First-principles data

- gas-phase dissociative electron attachment e⁻ + HfF4(NHMe2) → HfF3(NHMe2)⁻ + F: r²SCAN-D4//ωB97X-D3(BJ) (remark: not checked against measurements) thermochemical threshold at 0 K 6.61 eV